Calculated properties

Formula & Symmetry & Case & Functional & Result \\
\hline
AuCl$_3$ & P2$_1$/c & [001]–[010] shear strain: +1.5% & GW (G₀W₀@r2SCAN) & calculated minimum vertical band gap 3.251 eV; median energy of optical transitions 7.796 eV \\
MoPd$_4$ & I4/m & - & r2SCAN & volume per atom 14.9 Å³/atom \\
BiIn$_4$Sb$_3$Sn$_4$ & Pm & - & r2SCAN & ρ$_{calc}$ 7.008 g cm⁻³; avg. NN distance r$_{NN}$ 3.033 angstrom \\
hexagonal Bi$_2$Ge$_2$Te$_5$ & P$\bar{3}$m1 & (0001) in-plane biaxial strain of -0.8% & r2SCAN+rVV10 & electron band mass 0.11 m_0 \\
Bi$_{12}$HfO$_{20}$ & I23 & (001) in-plane biaxial strain of +2.4% & PET-OMAD-S (machine-learned potential) & elastic strain energy 7.250 meV per atom; average in-plane stress (σ$_{xx}$ + σ$_{yy}$)/2 (tensile > 0) 2.855 GPa \\
Al$_2$Ga$_5$P$_4$Sb$_3$ & R3m & - & PET-OMAD-S (machine-learned potential) & G$_H$ 31.94 GPa; polycrystalline Young's modulus (Hill) 81.92 GPa; elastic constant C$_{11}$ 106.2 GPa; elastic constant C$_{12}$ 40.58 GPa; elastic constant C$_{13}$ 35.55 GPa; elastic constant C$_{33}$ 130.0 GPa \\
Co$_2$Cu$_2$MoTa$_3$ & P4mm & - & HSE06 & volume per atom 14.6 Å³/atom \\
Al$_4$CoCu$_5$ & P3m1 & - & SevenNet-l3i5 (machine-learned potential) & volume per atom 13.3 Å³/atom \\